Simulation summary

bare Cu(111) versus amorphous Si3N4 with 4.3 F and 4.3 NH per nm², initial uptake of (cyclopentadienyl)tris(dimethylamido)hafnium with no inhibitor, under 10 Pa of precursor
functional: transition-state theory on rev-vdW-DF2//r²SCAN+rVV10 (no better than guessing on published processes)
remark: this method missed its lab check on sticking probabilities; first steps on ideal surfaces, not a film's selectivity; one patch of a glass that a learned potential made; the limits are for a further step that takes 1 s or no time; the slab has a lower form; this approach missed its lab check on selectivity; uptake on Cu(111) may be too high; uptake on fluorinated Si3N4 may be too low
lower limit of log10 of the uptake rate on Cu(111) over that on fluorinated Si3N4 (150 °C): 2.3
lower limit of log10 of the uptake rate on Cu(111) over that on fluorinated Si3N4 (250 °C): 2.5
lower limit of log10 of the uptake rate on Cu(111) over that on fluorinated Si3N4 (350 °C): 2.7
upper limit of log10 of the uptake rate on Cu(111) over that on fluorinated Si3N4 (150 °C): 6.1
upper limit of log10 of the uptake rate on Cu(111) over that on fluorinated Si3N4 (250 °C): 5.5
upper limit of log10 of the uptake rate on Cu(111) over that on fluorinated Si3N4 (350 °C): 5.2

amorphous Si3N4 film surface with NH2 and NH site densities of 4.3 and 4.3 nm⁻², respectively, reaction Ru(PhEt)(Et-chd) → Ru(PhEt)* + Et-chd (Ru(PhEt)(Et-chd) = (1-ethyl-1,4-cyclohexadiene)(ethylbenzene)ruthenium) at a full inhibitor layer of acetylacetone (enol) (bound by Hacac + NH2* → C5H7O2* + NH3; 3.4 per nm²), less one molecule per cell,, supercell area 1.16 nm², p_gas = 10 Pa
functional: transition-state theory on optB88-vdW//r²SCAN+rVV10
remark: not checked against measurements; from a constrained structure, not a true saddle; its edge-sharing tetrahedra may be unusually reactive; one patch of a glass that a learned potential made; the slab has a lower form; with estimated vibrations
log10 of the rate constant from the adsorbed state in s⁻¹ at 250 °C: 6.7

AlH2(CH2CHCH2) adsorbed on the Al/Ni termination of NiAl(110)
functional: r²SCAN+rVV10//rev-vdW-DF2
remark: the same calculation in rev-vdW-DF2 missed its lab check
E_ads (negative if bound): -2.45 eV
ΔE_f (vs. Al(s), CH4(g), H2(g)): 2.06 eV

hydroxyl-terminated bixbyite Y2O3(111) with 3.1 bridging OH groups per square nanometer, Hf atom (in Cl3Hf; bonded to 3 Cl, and to 2 O of the surface) of the adsorbed product of the step O-H* + HfCl4 → O-HfCl3* + HCl, θ = 0.52 nm⁻²
functional: r²SCAN ΔSCF on r²SCAN+rVV10 geometries
remark: not checked against measurements; the product may have lower forms; less sure for a transition metal in a compound
Hf 4f7/2 chemical shift referenced to the hafnium atom bonded to 4 Cl in the free HfCl4 molecule: -3.92 eV
initial-state component of the Hf 4f7/2 binding energy shift with respect to Hf coordinated by 4 Cl atoms in gaseous HfCl4: -2.88 eV
Hf 4f7/2 BE shift due to final-state effects, referenced to Hf with 4 bonded Cl neighbors in HfCl4 vapor: -1.04 eV

Ti(C6H6)(NH3)* → Ti(C6H6)* + NH3* on N/Ti-terminated TiN(100)
functional: RPBE//rev-vdW-DF2
remark: this method puts whole depositions too far uphill
reaction energy with each species adsorbed separately: -0.18 eV

gas-phase dissociative electron attachment e⁻ + InEt2(hmds) → InEt2 + hmds⁻, hmds: bis(trimethylsilyl)amido
functional: r²SCAN-D4//ωB97X-D3(BJ)
remark: not checked against measurements
minimum energy thermochemically required for the reaction at 0 K: 0.92 eV

gas-phase electron-impact dissociative ionization e + CH2=CF → F⁺ + CH2C + 2e, parent molecule: 1-fluorovinyl radical
functional: ωB97M-V//ωB97X-D3(BJ)
remark: not checked against measurements
minimum energy thermochemically required for the reaction at 0 K: 21.23 eV

α-cristobalite SiO2(101) with 4.9 Q³ silanols/nm², C atom (in C4H9AlO; bonded to 3 H and C; one of 2 alike) of the adsorbed product of the step O-AlMe(OiPr)* + H → O-Al(OiPr)(CH2)* + H2 (earlier: AlMe2(OiPr) monomer binds at O-H and loses Me as CH4), θ = 0.61 nm⁻²
functional: HSE06 ΔSCF on r²SCAN+rVV10 geometries
remark: not checked against measurements; the product may have lower forms
C 1s core-level shift (CLS) referenced to the C atom with 3 H and one C as neighbors in an isolated AlMe2(OiPr) molecule: -0.39 eV

4H-silicon carbide, oxygen-boron pair (O_i–B_Si), 4H phase, net charge 0, total spin 1/2, h site of the Si sublattice, approximate point group C1
functional: PBEsol on HSE06 geometries
total spin population on the B atoms: 0.02 electrons
total spin population on the C atoms: 0.81 electrons
total spin population on the O atoms: 0.08 electrons
total spin population on the Si atoms: 0.09 electrons

amorphous InGaZnO4, Zn atom (bonded to 5 O; to 4 O without the defect; 2.69 Å from the defect) at interstitial H (charge -1; as a hydroxyl; nearest metals Zn at 2.3 Å, Ga at 2.4 Å, Zn at 2.6 Å, Ga at 2.7 Å and Zn at 2.7 Å)
functional: HSE06 on r²SCAN geometries
remark: such values missed their lab check; a learned potential made the glass; the structure isn't a minimum in HSE06; it may ionize in a larger cell; metals trap two of the electrons, and in HSE06 such forms are almost never as stable as charge +1; includes a lasting rearrangement of the glass; the sign means little, as η is near 1
zinc-67 quadrupolar coupling C_Q: -16.5 MHz

InP (P63mc), slip by 1/3[-12-10] on (10-10), between atomic planes 2.41 Å apart
functional: HSE06 on r²SCAN geometries
remark: not checked against measurements
γ_us (normal relaxation only): 1063 mJ/m²

BCl3 on clean Rh(111), intact molecule, surface coverage 1.01 nm^-2
functional: r²SCAN+rVV10
remark: at best metastable, as a reacted form is lower in r2SCAN+rVV10
total Bader charge summed over the adsorbate atoms, net of nuclear charge: -0.30 e
adsorbate-induced work function change: -0.11 eV

amorphous-phase In2O3, In atom (bonded to 5 O; to 6 O without the defect; 2.52 Å from the defect) at an O vacancy holding two H (charge +2; as one H on metal and a hydroxyl; the missing O was bonded to 4 In; nearest metals In at 1.9 Å, In at 2.2 Å, In at 2.3 Å, In at 2.5 Å and In at 3.7 Å)
functional: HSE06 on r²SCAN geometries
remark: such values missed their lab check, which had only other elements; a learned potential made the glass
¹¹⁵In nuclear quadrupole coupling constant (C_Q): -295 MHz

a-In–Ga–Zn–O with cation ratio In:Ga:Zn = 1:3:2, H atom (neighbours Ga at 1.58 Å (which has 3 O); nearest O at 2.54 and 2.62 Å) at interstitial H (charge -1; as H on metal; nearest metals Ga at 1.6 Å, Ga at 2.5 Å, Zn at 2.8 Å, Zn at 2.9 Å and Zn at 3.4 Å)
functional: r²SCAN
remark: such values missed their lab check, which had only other elements; a learned potential made the glass; usually not the lowest form at this charge; includes a lasting rearrangement of the glass
²H QCC (C_Q): 0.068 MHz
asymmetry parameter η of the electric field gradient tensor: 0.08

pristine Mo(110), MoO2Cl2 adsorbed on a full inhibitor layer of trimethoxy(propyl)silane (bound by Si(nPr)(OMe)3 → SiC5H13O2* + CH2O* + ½ H2; 2.0 per nm²), slab cell with a surface area of 1.54 nm²
functional: r²SCAN+rVV10
remark: it binds more strongly between the inhibitors; the adsorbed precursor is ionized, so this holds only at about one per cell
shortest molybdenum–hydrogen distance, from the molecule to an inhibitor: 3.06 Å
height of the precursor Mo atom above the topmost heavy atom of the undisturbed layer: 0.1 Å
sum of the Bader net atomic charges over the adsorbed molecule: -0.60 e

otherwise Cl-passivated Si(001)-(2 × 1) surface, reaction GeH3Cl(g) → GeH3* + Cl* (dissociative adsorption) at the two atoms of one dimer (bare Si and bare Si), lateral cell size 2.36 nm²
functional: r²SCAN+rVV10
remark: not checked against measurements
E_ads before reaction (negative = bound): -0.89 eV
relative energy of the product (non-interacting reactants taken as zero): -2.84 eV

polar orthorhombic (Pca21) HfO2 with Y on 3.12% of the cation sites, Sc on 3.12% of the cation sites and compensating vacancies on 1.56% of the O sites, stress-free, one quasi-random Hf30YScO63 cell
functional: r²SCAN
remark: not checked against measurements
Hill bulk modulus, B_H: 216 GPa
polycrystalline shear modulus in the Hill approximation: 110 GPa

a-In–Ga–Zn–O with cation ratio In:Ga:Zn = 3:1:1, Ga atom (bonded to 5 O; 3.78 Å from the defect) at an O vacancy holding one H (charge -1; as H on metal; the missing O was bonded to 3 In; nearest metals In at 1.8 Å, In at 2.0 Å, In at 2.5 Å, Zn at 2.6 Å and In at 3.6 Å)
functional: HSE06 on r²SCAN geometries
remark: such values missed their lab check; a learned potential made the glass; metals trap two of the electrons, and in HSE06 such forms are almost never as stable as charge +1
⁷¹Ga quadrupolar coupling constant C_Q: 15.5 MHz

SiFI3(a) → SiFI2(a) + I(a) on the Si-terminated (111) face of NiSi2
functional: rev-vdW-DF2
remark: not checked against measurements
reaction energy with each species adsorbed separately: -1.15 eV

the gas-phase reaction ZnH(hmds) → ZnH + hmds, hmds: bis(trimethylsilyl)amido
functional: a collision-limit estimate on CCSD(T)//PBE0-D3(BJ)
remark: not checked against measurements
log10 of an upper bound on the high-pressure rate constant in s⁻¹ at 200 °C: -27.8
log10 of an upper bound on the high-pressure rate constant in s⁻¹ at 300 °C: -19.6
log10 of an upper bound on the high-pressure rate constant in s⁻¹ at 400 °C: -13.9

gaseous SeOF3, name: trifluorooxoselenium
functional: CCSD(T)//ωB97X-D3(BJ)
adiabatic electron affinity (AEA): 5.16 eV

zircon-type ZrSiO4, tungsten at an interstitial site
functional: HSE06
remark: a lower state may be missing; spin-orbit coupling matters here, and is left out; less sure for a partly filled d or f shell; an unsure finite-size correction; the host's gap may be too narrow; this method missed its lab check
(6+/5+) CTL above the VBM: 1.38 eV
(6+/5+) CTL below the CBM: 5.07 eV

pristine Cu(111), reaction [C5H4N]* + Hf(NMe2)4 → NMe2* + [C5H4N]Hf(NMe2)3* (Hf(NMe2)4 = tetrakis(dimethylamido)hafnium) at a full inhibitor layer of pyridine (bound by pyridine → C5H4N* + ½ H2; 4.7 per nm²), less one molecule per cell,, supercell area 1.48 nm², p_gas = 10 Pa
functional: transition-state theory on rev-vdW-DF2//r²SCAN+rVV10
remark: not checked against measurements; from a constrained structure, not a true saddle; with estimated vibrations
log10 of the rate constant from the adsorbed state in s⁻¹ at 250 °C: -9.5

amorphous InZnO_x (In/Zn = 1/5), Zn atom (bonded to 3 O; to 4 O without the defect; 2.75 Å from the defect) at an O vacancy holding one H (charge -1; as H on metal; the missing O was bonded to 4 Zn; nearest metals Zn at 1.8 Å, Zn at 1.9 Å, Zn at 2.1 Å, Zn at 2.7 Å and Zn at 3.1 Å)
functional: HSE06 on r²SCAN geometries
remark: such values missed their lab check; a learned potential made the glass; it may ionize in a larger cell; metals trap two of the electrons, and in HSE06 such forms are almost never as stable as charge +1
zinc-67 quadrupolar coupling C_Q: 54.1 MHz

gas-phase reaction Zr(N(CH3)2)4 + SiH(NH2)3 → ZrH(N(CH3)2)3 + Si(NH2)3(N(CH3)2), second reactant: a molecular model of a hydride on nitride; surface modeled: silicon nitride
functional: transition-state theory with Eckart tunneling on ωB97M-V//ωB97X-D3(BJ)
remark: not checked against measurements; another of the model's groups binds in the highest saddle, which may lie too low; overstated, as the saddle lies below the reactants
log₁₀ of the second-order rate constant (cm³ molecule⁻¹ s⁻¹) in the infinite-pressure limit at 100 °C: -13.1
log₁₀ of the second-order rate constant (cm³ molecule⁻¹ s⁻¹) in the infinite-pressure limit at 200 °C: -13.6
log₁₀ of the second-order rate constant (cm³ molecule⁻¹ s⁻¹) in the infinite-pressure limit at 300 °C: -14.2
log₁₀ of the second-order rate constant (cm³ molecule⁻¹ s⁻¹) in the infinite-pressure limit at 400 °C: -14.6

gas-phase reaction SnCl3(OiPr) → SnCl3(OH) + propene
functional: CCSD(T)//PBE0-D3(BJ)
remark: not checked against measurements
heat of reaction at 298 K (ΔH, negative if exothermic): 64.8 kJ mol⁻¹

F/a-Al2O3 at 7.2 F atoms nm⁻², surface Al atom (bonded to F and 4 O, and to N of the adsorbate; 1.7 Å below the adsorbate-free surface's top heavy atom) beside intact adsorbed pyridine, θ = 0.90 nm⁻²
functional: r²SCAN ΔSCF on r²SCAN+rVV10 geometries
remark: its lab check passed, but had no case like this; one small patch, and a learned potential made the glass; the surface is metastable, as it has a lower form; its calibration, in a metal, may not carry over
binding energy E_b of the aluminum 2p3/2 level with respect to the vacuum level of the surface without adsorbates (calibrated to one measured line): 81.52 eV

aqueous conversion of [Ba(C2H4O7P2)(H2O)6]²⁻ (distorted capped square antiprismatic, singlet, ligand bound by 3 phosphoryl O, protonated at alcohol O) to [Ba(C2H4O7P2)(H2O)5]²⁻ (dodecahedral, singlet, ligand bound by 3 phosphoryl O, protonated at alcohol O), balanced by liquid water; ligand, in any protonation state: 1-hydroxyethane-1,1-diphosphonate
functional: r²SCAN-D4/SMD//B3LYP-D4 with no outer waters
remark: not checked against measurements
standard ΔG at 25 °C: 13.4 kJ mol⁻¹

Nb adatom on free-standing single-layer hexagonal BN with a four-atom vacancy (one N plus its three nearest neighbours) and 6 O-substituted rim atoms
functional: rev-vdW-DF2 on r²SCAN+rVV10 geometries
remark: the same calculation in r2SCAN+rVV10 missed its lab check; the top is a crossing of two electronic states
transition-state energy relative to the isolated atom, for passage through the sheet: -0.68 eV
relative energy of the pass-through transition state (zero: adatom on pristine sheet): 0.35 eV

Ru_3 cluster on the clean ZrN(100) surface, most favorable adsorption geometry found, cluster unreacted with the surface
functional: PBEsol
remark: the same calculation in r2SCAN+rVV10 missed its lab check
energy per atom to break the cluster up completely into isolated adatoms on the surface: 0.54 eV
E_(N−1) + E_1 − E_N (adsorbed clusters and isolated adatom): 0.91 eV
formation energy per atom relative to the bulk metal: 1.86 eV
E_b/n relative to isolated gas-phase atoms (positive = bound): 5.91 eV

monoclinic HfO2 (P21/c), Sn on Hf's site next to a vacancy of O, on the O site with 3 Hf neighbours at a mean 2.08 Å, net spin 0 μB at charge +2 and 1 μB at charge +1, in a metastable form at charge +1
functional: HISS
remark: one charge is never the lowest (negative U); the host also self-traps holes; such values missed their lab check
vertical emission energy for radiative capture of a hole by the defect in charge state +1: 2.32 eV
E_abs for hole photoemission to the valence band from q = +2 (vertical): 5.73 eV

gas-phase reaction MoF4 + SiH4 → MoHF3 + SiH3F
functional: PBE0-D3(BJ)
remark: not checked against measurements
heat of reaction at 298 K (ΔH, negative if exothermic): -40.0 kJ mol⁻¹
reaction entropy change at 298 K, 1 bar: 12 J/(mol K)